Computed values

| Formula | Symmetry | System | experiment | Functional | Remark | Theoretical band gap [eV] |
|---|---|---|---|---|---|---|
| 2H-tungsten ditelluride | - | +2.4% (0001) biaxial strain, out-of-plane dimension fixed | WTe2 (1T', 6-layer polytype): band gap 0.06 eV (quantum spin Hall monolayer on bilayer graphene/6H-SiC, ARPES) | GW (G₀W₀@HSE06) | - | 1.03 |
| K2CaI3Br | Cm | - | - | evGW@r2SCAN | - | 6.67 |
| NbV3CN3 | P3m1 | on the lattice of NbW3CN3 | - | r2SCAN+D3(BJ)-ATM | - | 0.00 |
| CdSn₂Se₂Te | P3m1 | +3% (0001) biaxial strain, out-of-plane dimension fixed | - | HISS+SOC | - | 0.58 |
| BaCu₂S₂ | I4₁/amd | (001) in-plane biaxial strain of -3% | unstrained BaCu2S2 (α, Pnma): band gap 2.3 eV | HSE | - | 2.62 |
| InAlTe₂ | C2/m | - | - | HSE | - | 0.00 |
| BaMg₂O₃ | Immm | P = 8 GPa | - | GW (G₀W₀@r2SCAN) | - | 5.11 |
| Ga₃AlNAs₃ | Pm | - | - | HISS | - | 0.21 |
| Sc₃AlIr₄ | Im-3m | - | - | TPSS | - | 0.00 |
| Zn₈SeTe₇ | P-42m | - | - | HISS | - | 2.62 |
| FrCs₄HBr₄ | I4/m | - | - | HSE | - | 3.84 |
| Cd₃HgS₂Te₂ | P3m1 | +1% strain applied along the [0001] axis | - | GGA-PBEsol | - | 0.00 |
| Bi2Ga2STe5 | R3m | - | - | r2SCAN+SOC | - | 0.00 |
| CaTiPd₂ | P4/mmm | - | - | HSE12 | - | 0.00 |
| YTaAl₄ | F-43m | - | - | HSE | - | 0.00 |
| KNaLiP | R3m | - | - | DFT-LDA | doubtful: the gap is so narrow that the bands may be crossed or inverted | 0.07 |
| SrNi2Sb2 | P-3m1 | - | - | MS-B86bl | - | 0.00 |
| TaVCSe2 | P3m1 | on the lattice of TaNbCSe2 | - | rVV10 | - | 0.00 |
| GaSiIO₆ | P312 | - | - | evGW0@r2SCAN | - | 2.62 |
| LaSrMgIn | F-43m | - | - | r2SCAN+rVV10 | - | 0.00 |
| In₇P₂As₂Sb₃ | R3m | -2.4% strain applied along the [0001] axis | - | HSE | - | 0.00 |
| Ti₄Al₃ | P6/mmm | shear strain of +3% between the [1-100] and [0001] directions | - | HSE | - | 0.00 |
| TiNbMoSi | P4mm | - | - | GGA-PBEsol | - | 0.00 |
| zirconium triselenide | P2₁/m | +2% strain applied along the [010] axis | unstrained ZrSe3 (ZrSe3 type, P21/m): optical gap 1.2 eV (optical absorption) | optPBE-vdW | - | 0.47 |
| tetragonal strontium carbide | - | (110) in-plane biaxial strain of +1.2% | - | HSE | - | 3.02 |
| NaAg₃TiSe₄ | P-43m | - | - | evGW0@r2SCAN | - | 2.20 |
| Rb₃TlCl₄ | I4/mmm | (100) in-plane biaxial strain of -3% | - | DD-RSH-CAM | - | 6.25 |
| Si3Ge2Sn | P3m1 | - | - | mBEEF | doubtful: the gap is so narrow that the bands may be crossed or inverted | 0.13 |
| HgZnSSe | R3m | -1.5% (0001) biaxial strain, out-of-plane dimension fixed | - | HSE | - | 0.67 |
| BaCaAg₂AsP | C2/m | - | - | r²SCAN | - | 0.33 |
| CaTaNbO₆ | Cm | - | - | GW (G₀W₀@HSE06) | - | 6.40 |
| Na2CsNbO4 | I-42m | -2% biaxial strain in the (001) plane | - | BLYP+D3(BJ) | - | 4.13 |